At the HSE06 on r2SCAN+rVV10 geometries level, monoclinic (P21/c) ZrO2 (clamped to the polar phase's (011) plane at +3% biaxial strain, in its own lowest orientation) (remark: not checked against measurements) shows an energy relative to the polar orthorhombic Pca2_1 film of -12.6 meV per formula unit. At the RPBE ΔSCF on r2SCAN+rVV10 geometries level, an N atom (bonded to 2 C and Sn; N-C 1.44 Å, N-Sn 2.02 Å) of intact adsorbed Sn(NMe2)4 on clean TiN(100) (adsorbate coverage of 0.86 per nm²) (remark: not checked against measurements; at best metastable, as a reacted form is lower; the hole is probably overscreened in this small cell; a charge-transfer final state, so the main line may lie higher) shows a Fermi-referenced nitrogen 1s binding energy plus the adsorbate-free surface's work function, minus the 1s binding energy of nitrogen bonded to 2 C and Sn in gaseous Sn(NMe2)4 of -1.28 eV. According to HSE06 on r2SCAN geometries, a Ga atom (bonded to 4 O; 2.83 Å from the defect) at an O vacancy (charge +2; the missing O was bonded to 1 In, 1 Ga and 1 Zn; nearest metals Ga at 2.4 Å, Zn at 2.6 Å, In at 2.6 Å, Ga at 2.8 Å and Ga at 2.9 Å) in amorphous mixed oxide of indium, gallium and zinc in the atomic proportions 1:4:1 (remark: such values missed their lab check; a learned potential made the glass) has a ⁷¹Ga quadrupolar coupling constant C_Q of -11.8 MHz. At the r2SCAN level, a Zn atom (bonded to 3 O; to 4 O without the defect; 2.74 Å from the defect) at an O vacancy holding two H (charge +2; as one H on metal and a hydroxyl; the missing O was bonded to 4 Zn; nearest metals Zn at 1.8 Å, Zn at 2.1 Å, Zn at 2.7 Å, Zn at 2.9 Å and Ga at 3.5 Å) in amorphous mixed oxide of indium, gallium and zinc in the atomic proportions 1:3:6 (remark: such values missed their lab check; a learned potential made the glass) shows a C_Q(⁶⁷Zn) of 50.7 MHz and a quadrupole asymmetry parameter η of 0.68. According to transition-state theory on RPBE//r2SCAN+rVV10, the etch step (*Ge)2GeCl2 → the surface without it + GeCl2(g) (GeCl2 leaving; once the site has reacted with 1 HCl) on Cl/Si0.5Ge0.5(100)-(2×1) at a coverage of one Cl on each dimer atom (at the Ge that starts bonded to Cl at 2.17, Cl at 2.18, Ge at 2.45 and Ge at 2.46 Å, whose 2.45 Å bond breaks, whose 2.46 Å bond breaks, 1.22 nm² cell) (remark: r2SCAN+rVV10 missed its lab check on barriers; includes the strain of a crowded layer; one random arrangement of the alloy; the products lie above the transition state; this method's largest rise lies between other states) has a log₁₀[k(25 °C)/s⁻¹] for the barrier-crossing step of 5.3, a log₁₀[k(250 °C)/s⁻¹] for the barrier-crossing step of 9.3 and a log₁₀[k(600 °C)/s⁻¹] for the barrier-crossing step of 11.5. According to r2SCAN+rVV10, a C atom (in a molecule with no bond to the surface; bonded to 2 C and S) of intact adsorbed PhSH on hydroxylated (0001) surface of α-Al2O3 with a bridging OH density of 15.3 nm⁻² (adsorbate coverage of 0.73 per nm²) has a C–C bond length of 1.40 Å, a carbon–sulfur bond length of 1.77 Å and a height along the surface normal, measured from the adsorbate-free slab's topmost heavy atom of 3.1 Å. At the B3LYP-D4/C-PCM with no outer waters level, [Ce(O2)(H2O)7]²⁺ dissolved in water (distorted tricapped trigonal prismatic, singlet, ligand bound by 2 O; ligand, in any protonation state: peroxide) shows a minimum bond distance r(Ce–O_lig) of 2.140 Å, a longest Ce–O_L distance of 2.147 Å, a shortest Ce–OH2 bond length of 2.522 Å and a longest Ce–OH2 bond length of 2.619 Å. At the r2SCAN+rVV10 level, free-standing GeO2(110) (α-PbO2-type parent phase, Pbcn, No. 60, thickness of 4 cation layers) (orientation given for a 4.3 × 5.3 × 4.8 Å bulk cell, each surface carrying 3 adsorbed H2O per 33 Å²) (remark: the same calculation in HSE06 missed its lab check; some molecules are loosely bound and turn easily; sensitive to the arrangement of H; the k-mesh can miss a band edge) shows an ionisation energy I from bulk E_v (mean of top and bottom faces) of 7.88 eV. At the RPBE level, a lone Pt adatom at a square-microfaceted A step on Ag(111) (remark: the adatom is metastable, as it's lower once it enters or rearranges the surface) shows an E(step foot) − E(terrace) of -0.770 eV. At the HSE06 on r2SCAN+rVV10 geometries level, polar orthorhombic (Pca21) HfO2 with C on 3.12% of the anion sites and compensating vacancies on 3.12% of the O sites (stress-free, Hf32C2O60 cell) (remark: not checked against measurements) shows a calculated energy band gap (counting any defect levels) of 1.7 eV. According to PBEsol, Li-Y co-doped wurtzite ZnO with 8.33% Li and 8.33% Y on the cation sites (σ = 0, Zn40Li4Y4O48 SQS (one configuration), homogeneous P reversal, wurtzite → h-BN-like → inverted wurtzite) (remark: not checked against measurements) has a polarisation switching barrier of 71.8 meV per formula unit, a relative energy of the reversed state (initial state = 0, dopants not redistributed) of -3.7 meV per formula unit and a spontaneous polarization P_s (half the switched charge along c) of 75.0 μC/cm². At the HSE06 level, a complex of Ga-site Al and Ga-site Li (Al_Ga–Li_Ga) in wurtzite GaN (P6_3mc, no. 186) (M_tot = 3 μ_B at q = +1, M_tot = 2 μ_B at q = 0) (remark: the same atoms are lower as another defect; the spin is unsure; from an extrapolated curve; such values missed their lab check) shows a ΔE_rel at q = +1, initial geometry q = 0 of 0.51 eV and a S_HR in charge state +1, from the geometry of charge state 0 of 13. At the r2SCAN level, an interstitial cobalt impurity in amorphous hydrogenated silicon-rich nitride (SiN:H, 13% H) (charge state 0, averaged over cells) (remark: the glass is a bond-switching model; charge or spin leaves the guest in some cells; an electronic state is unsure) shows a net spin moment at the transition state of migration of 1 μB, a closest-atom distance from Co in the transition-state configuration for migration of 1.76 Å and a distortion energy of the amorphous matrix at the saddle point for migration of 2.64 eV. At the r2SCAN level, the O interstitial (O_i) in CoSi2 (Fm-3m, no. 225) (another low-energy site, O next to 2 Si, host Co displaced off lattice sites, 1.08 Å from the nearest ideal Co site) shows a q_Bader(O) of -1.64 e and an oxygen atomic volume V from Bader partitioning of 12.0 Å3. At the HSE06 level, migration of the Co interstitial in cubic Y2O3 (path: the lowest for long-range travel, charge +1) (remark: the supercell may bias an open shell's anisotropy; not checked against measurements) shows a dE_m/dε for in-plane biaxial strain, (001) plane (ε > 0 in tension, min. over orientations) of -43 meV/%, a maximum ∂E_m/∂ε_biax over orientations, (001) plane, tensile strain positive of -5 meV/%, a min. dE_m/dε over orientations (uniaxial stress ∥ [110], tensile ε > 0) of -58 meV/% and a largest (most positive) strain coefficient of the migration energy among orientations, under uniaxial tension along [110] of 52 meV/%. According to harmonic transition-state theory on RPBE//rev-vdW-DF2, the reaction Rh(acac)(cod)* → Rh(cyclo[CH2CH2CHCHCH2CHCHCH])(acac)* + H* on Rh(111) precovered with 15.9 Zn per nm² (1.57 nm² cell, acac: acetylacetonate, cod: 1,5-cyclooctadiene) (remark: may be too fast, as any rise to the separated fragments isn't counted; the reactant is unbound in this method, so this means little) has a lg(k_fwd/s⁻¹) at 200 °C of -12.4, a lg(k_fwd/s⁻¹) at 300 °C of -7.9 and a lg(k_fwd/s⁻¹) at 400 °C of -4.7. At the harmonic transition-state theory on rev-vdW-DF2 level, the reaction TiCpCl3* → TiCl3* + (Cp)* on Al-terminated γ-TiAl(110) precovered with 5.8 C2H5 per nm² (surface cell area 1.37 nm²) (remark: this method missed its lab check on clean surfaces' barriers; the surface itself rearranges; the layer rearranges into a higher form than its reference, and a lower one may exist; may include a further rebuilding of the surface; only an estimate, as no saddle converged; may be too fast, as any rise to the separated fragments isn't counted) shows a lg(k_fwd/s⁻¹) at 200 °C of -27.8, a lg(k_fwd/s⁻¹) at 300 °C of -20.7, a lg(k_fwd/s⁻¹) at 400 °C of -15.7 and a log₁₀ of the reaction probability per gas-surface collision at 300 °C, without blocking by the layer of -33.3. According to TASK on r2SCAN geometries, GaP (space group F-43m) doped with 3.9×10²⁰ cm⁻³ Sn occupying 1.56% of the Ga sublattice (regularly spaced neutral dopants, constrained to the pristine r2SCAN cell, no SO coupling) (remark: not checked against measurements; its carriers are neither clearly free nor bound) has a change in VBM energy due to doping, with the host atom cores as reference of -0.015 eV, an unfolded spectral weight of the valence band maximum of 100 % and a tin character of the valence band edge of 0.3 %. At the rev-vdW-DF2 level, H transfer to the surface (Si2H6* → SiH3SiH2* + H*) on the Si-terminated TaSi2(10-12) slab with a preadsorbed Br layer of 7.9 atoms nm⁻² (surface cell area 1.53 nm²) (remark: this method missed its lab check on clean surfaces' barriers; the layer has a lower arrangement that the search missed; the saddle has no imaginary mode on a rigid slab; the surface itself rearranges; the layer rearranges into a higher form than its reference, and a lower one may exist; may include a further rebuilding of the surface; DFT didn't follow the whole path) shows an E_TS relative to the gas-phase reactant of 0.73 eV. According to r2SCAN+rVV10 on rescaled r2SCAN geometries, C at a vacancy trap on the Ti sublattice of TiRu (Pm-3m, no. 221) (C surrounded by 4 Ru and 1 Ti, including the cost of creating the vacancy, relative to C in diamond and pure elemental Ti) (remark: not checked against measurements) has an E_sol (no ZPE) of 5.01 eV. According to r2SCAN+rVV10//rev-vdW-DF2, atomic I coadsorbed with a pre-existing PF3 adlayer (3.7 nm⁻²) on Si-terminated Mo3Si(110) (surface cell area 1.35 nm²) (remark: the same calculation in rev-vdW-DF2 missed its lab check on clean surfaces) has an adsorption energy, with more negative values meaning stronger binding of -2.39 eV and a ΔE_ads relative to the clean surface (positive = weaker adsorption) of 0.17 eV. According to transition-state theory with Eckart tunneling on ωB97M-V//ωB97X-D3(BJ), the oxidative addition reaction IrH(CO)3 + Si2H6 → IrH(SiH3)2(CO)3 in the gas phase (remark: this method missed its lab check on rates; may be far slower at low pressure) has a common logarithm of the limiting high-pressure reaction probability per collision at 100 °C of -7.4, a common logarithm of the limiting high-pressure reaction probability per collision at 200 °C of -6.9, a common logarithm of the limiting high-pressure reaction probability per collision at 300 °C of -6.6 and a common logarithm of the limiting high-pressure reaction probability per collision at 400 °C of -6.4. According to HSE06, a complex of antisite C on the Si sublattice and C-site F (C_Si–F_C) in 4H-SiC (Si_h–C_k site pair, total magnetization 0 μ_B (q = +1) and 1 μ_B (q = 0)) (remark: may be a broken-symmetry spin state; other motions may carry the capture; the carrier changes its orbital on the way; one vibration describes it poorly; such barriers missed their lab check, and real ones can be far lower) has a nonradiative electron capture barrier in the Marcus approximation, charge state +1 before capture of 0.08 eV. According to ωB97M-V//ωB97X-D3(BJ), the homogeneous gas-phase protolytic reaction between TiCl4 and CH3CH2OH producing Ti(CH3CH2O)Cl3 and HCl (remark: this method missed its lab check on transition metals' reaction enthalpies) has a ΔH_rxn at 298 K of -25.6 kJ/mol, a reaction Gibbs energy Δ_rG at 100 °C and 1 bar of -25.3 kJ/mol, a reaction Gibbs energy Δ_rG at 200 °C and 1 bar of -24.3 kJ/mol, a reaction Gibbs energy Δ_rG at 300 °C and 1 bar of -23.3 kJ/mol and a reaction Gibbs energy Δ_rG at 400 °C and 1 bar of -22.2 kJ/mol. At the HSE06 ΔSCF level, a Hf atom (bonded to 6 O at 1.95 to 2.42 Å; bonded to the added O; 1.0 Å into the amorphous HfO2 from the interface) at interstitial O (charge +1; spin moment 1 μB; 0.6 Å into the amorphous HfO2 from the interface) in a stack of amorphous HfO2 on an amorphous SiO2 substrate (remark: atoms' shifts narrowly missed their lab check; one small model of the interface; the mean of any spin-split line; a lower structure may be missing; the frozen core made Hf's shifts 21% too large in test molecules) shows a Hf 4f XPS peak shift toward higher binding energy from the average position inside the amorphous HfO2 before the defect is introduced of 0.72 eV. According to HSE06//r2SCAN+rVV10, the reaction O(surface) + Cl2(g) → 2 Cl(surface) + 1/2 O2(g) on initially bare monoclinic WO3(001), after replacing 2.8 O per nm² by 2 Cl each (1.08 nm² cell) (remark: not checked against measurements) has a cumulative average reaction energy up to this coverage, starting from zero of 0.54 eV. At the HSE06 (relaxed in HSE06) level, low-density amorphous InGaZnO4 (mass density 5.53 g/cm³) containing an H_i defect (sample #1 (168 atoms), Fermi level at the CBM, relative to ½H2) (remark: a learned potential made the glass; the activation energy is too high, to judge by measurements) shows a formation plus migration energy for long-range diffusion, from the lowest-energy site, charge state +1 of 0.36 eV. According to harmonic transition-state theory on rev-vdW-DF2, the elementary step CCCH2CC(O)O* + * → CCH2CC(O)O* + C* on Ir(100) (remark: this method missed its lab check on barriers) has a lg(k_fwd/s⁻¹) at 200 °C of 4.7, a lg(k_fwd/s⁻¹) at 300 °C of 6.2, a lg(k_fwd/s⁻¹) at 400 °C of 7.2 and a log10 of the reverse rate constant in s⁻¹ at 300 °C, per site at unit coverages of 0.9. According to HSE06 + transition-state theory with a kT/h prefactor, a regular Si-N bond near the interface of nitrided SiO2 on the polar faces of 4H-SiC (0.3 Å into the amorphous SiO2 from interface 1, the Si face, (0001), of 4H-SiC against nitrided SiO2, total charge 0, reaction: among the atoms of Si-N + HCl, a step that breaks Si-C and Cl-H and forms Si-Cl, Si-C and N-H) (remark: one path at one site in one model; a more direct path may be much lower; more than one step, with one saddle converged; the reactants have a lower arrangement; not checked against measurements) has a lg(k_f/s⁻¹), ZPE-corrected, at 125 °C of 9.1 and a lg(k_f/s⁻¹), ZPE-corrected, at 400 °C of 10.9. At the r2SCAN ΔSCF on HSE06 geometries level, an O atom (bonded to 2 Al at 1.79 to 1.80 Å and 1 Ga at 1.90 Å; 1.3 Å into the amorphous Al2O3 from the interface) in a stack of amorphous Al2O3 on an amorphous In3GaZn2O8 substrate (remark: atoms' shifts narrowly missed their lab check; one small model of the interface) shows a core-level shift (CLS) of O 1s from its mean binding energy at interior sites of the amorphous Al2O3 of 0.38 eV. At the r2SCAN level, In-site Ru (Ru_In) in ZB InP (charge +1, atom: P with 1 Ru at 2.27 Å and 3 In at 2.63 Å, 2.3 Å from the defect) shows a ground-state q_Bader(P) of -0.58 e and a Bader charge difference Δq of P (defective minus pristine crystal) of 0.24 e. According to r2SCAN+rVV10, a surface O atom (bonded to H and 2 Ti; 1.3 Å below the adsorbate-free surface's top heavy atom) beside intact adsorbed SiHCl3 on hydroxylated anatase TiO2(001) at a terminal OH coverage of 4.7 nm⁻² (adsorbate coverage of 0.78 per nm²) (remark: the real surface's full reconstruction is left out) has an oxygen–hydrogen bond length of 0.97 Å, a minimum O–Ti bond length of 1.90 Å and a longest O–Ti bond length of 2.14 Å.